Calculated properties

Compound & Space group & System & Theory & Remark & Result \\
\hline
Hg2SnGeP4 & I-4 & - & MACE-MPA-0+D3(BJ) (machine-learned potential) & - & cell volume per atom 24 Å3/atom \\
ZrSc$_{17}$As$_{6}$P$_{9}$S$_{3}$ & P1 & - & optPBE-vdW & - & mean density of states in a window of roughly ±0.4 eV centred on E$_{F}$ 0.254 states/eV per atom \\
Sb4SSeTe4 & Cm & sheet, 1 layer & LAK & doubtful: it includes the strain energy of another functional's geometry & enthalpy of formation 0.0 eV/atom \\
SrPtO$_{3}$ & Cmcm & neutral interstitial H atom, vs. pure elements, 30 atoms/cell & r²SCAN & - & defect formation energy 0.7 eV \\